Calculated properties

[HISS] InGaZnO4 (P2/m), Zn on Ga's site next to a vacancy of Ga, with its cations ordered, net spin 1 μB at charge -1 and 0 μB at charge -2 (remark: one charge is never the lowest (negative U); the spin is unsure; the pair isn't bound at some charges; from an extrapolated curve; such barriers missed their lab check, and real ones can be far lower): classical hole trapping barrier from configuration-coordinate potential energy curves, defect charge -2 before capture = 0.22 eV
[HISS] aluminum nitride (AlN), C substituting for Al, total magnetization (μB): 0 for q = -1, 1 for q = -2, metastable minimum for q = -1 (remark: it has rearranged away from the named sites; one charge is never the lowest (negative U); one vibration describes it poorly; such barriers missed their lab check, and real ones can be far lower): classical thermal barrier for electron capture from the 1D configuration-coordinate model, starting charge state -1 = 0.58 eV
[DFT-HSE06] gallium nitride (GaN), N-site vacancy complexed with Mn substituting for Ga, total magnetization (μB): 4 for q = +1, 5 for q = 0, metastable minimum for q = +1 (remark: from an extrapolated curve; such barriers missed their lab check, and real ones can be far lower): classical hole trapping barrier from configuration-coordinate potential energy curves, defect charge 0 before capture = 0.03 eV
[HISS] cassiterite (tin dioxide), Sn-site vacancy, net magnetization 2 μB (q = -2), 1 μB (q = -3) (remark: one charge is never the lowest (negative U); from an extrapolated curve; such barriers missed their lab check, and real ones can be far lower): classical hole trapping barrier from configuration-coordinate potential energy curves, defect charge -3 before capture = 0.48 eV